Sc4AgZn (P4/mmm), (101) surface, 9.4 Å film | HSE06 | vacuum work function: 3.09 eV
monoclinic CSi8Sn (No. 8), neutral Si vacancy (site 1 of 8), supercell of 30 atoms | HSE06 | density of states within about 0.4 eV of the Fermi energy: 0.261 states/eV per atom
cubic IrNi16Rh3W4 (No. 215) | MACE-MPA-0 (machine-learned potential) | volume: 12.0 A^3/atom
monoclinic Al3Ga3N8Sc2 (No. 6), neutral N vacancy (next to 1 Al and 3 Sc), supercell of 32 atoms | r2SCAN | max. atomic spin moment m_s: 0.179 μ_B
tetragonal AgGaPt2 (No. 123), neutral Ag-on-Ga antisite, supercell of 32 atoms | HSE06 | density of states within about 0.4 eV of the Fermi energy: 0.208 states/eV per atom
monoclinic Al3Cu2GaLa2Pt8 (No. 6) | PET-OMat-S (machine-learned potential) | B_0: 130 GPa
trigonal Cd2CsNaSb2 (No. 164) | r2SCAN+D3(BJ)-ATM | volume: 32.1 A^3/atom
tetragonal MgIn2Se4 (magnesium indium selenide) (No. 111), neutral O at an interstitial site, 28-atom host supercell, chemical potentials taken from the elemental phases | optB86b-vdW (remark: doubtful: it includes the strain energy of another functional's geometry) | ΔE_f: -0.89 eV
monoclinic S2Sc5 (No. 15) | SevenNet-0 (machine-learned potential) | Hill-averaged shear modulus G_H: 35.50 GPa | E_VRH: 92.89 GPa | isotropic Poisson ratio (VRH): 0.308 | polycrystalline longitudinal sound velocity: 6.045 km/s | polycrystalline shear wave velocity: 3.181 km/s | Debye temperature (elastic): 393.2 K
tetragonal RhTi2 (No. 139), (110) surface, 6.4 Å thick | HSE06 (remark: doubtful: it includes the strain energy of another functional's geometry) | surface formation energy: 2.39 J/m2
ZrNb5Mo10 (I-42m), close pair | HSE06 (remark: doubtful: it includes the strain energy of another functional's geometry) | pairwise interaction energy ΔE_int (positive = repulsive): 0.019 eV
orthorhombic Ir5Ta (No. 65) | PBEsol | formation energy per atom: -0.41 eV per atom
cubic AlNbNiRu (No. 216), (110) surface, 6.4 Å thick | SG4 | density of states within about 0.2 eV of the Fermi energy: 0.695 states/eV per atom
monoclinic H2LuO2ScSe2 (No. 6) | r2SCAN | ΔE_mix vs. P21/m LuHOSe and P21/m ScHOSe: 6.108 meV per atom
monoclinic Co3NiP4 (No. 6), Fe substituting for Co (site 1 of 3), site fraction 1/12 | optB88-vdW | density of states within about 0.4 eV of the Fermi energy: 0.536 states/eV per atom
CaSb2S4 (P1), neutral S interstitial, 28-atom cell, from the pure elements | HSE06 (remark: doubtful: it includes the strain energy of another functional's geometry) | ΔE_f: 0.72 eV
orthorhombic CoGeTe (No. 61), (001) surface, 16.5 Å thick | r2SCAN | calculated minimum direct band gap: 0.401 eV [expt.: bulk CoGeTe (orthorhombic, Pbca): band gap 0.6 eV (approximate)]
monoclinic N4TaTi2Zr (No. 10) | optB88-vdW | density of states within about 0.4 eV of the Fermi energy: 0.416 states/eV per atom
Ca2Ni3AgSb4 (P-4m2), neutral Sb vacancy (site 2 of 3), 30-atom cell, from the pure elements | PBEsol | ΔE_f: 1.51 eV
monoclinic Ga4SSe3 (No. 8), 2D sheet, N = 2 layers | r2SCAN+D3(BJ) (remark: doubtful) | IP: 5.88 eV
WTi2VC4 (R-3m), Fe substituting for W, 1 in 4 | AM05 | density of states within about 0.4 eV of the Fermi energy: 0.398 states/eV per atom
rhombohedral BiKSTe (No. 160), (11-20) surface, 4.3 Å thick | GW (G0W0@r2SCAN) | calculated electronic band gap: 3.95 eV
La3Ni4Si2 (C2/m), (110) surface, 14.9 Å film | r2SCAN | density of states within about 0.2 eV of the Fermi energy: 0.750 states/eV per atom
triclinic Al2GaN2P (No. 1), neutral Al vacancy (site 2 of 4), 24-atom host supercell, chemical potentials taken from the elemental phases | r2SCAN+rVV10 (remark: doubtful: it includes the strain energy of another functional's geometry) | ΔE_f: 3.84 eV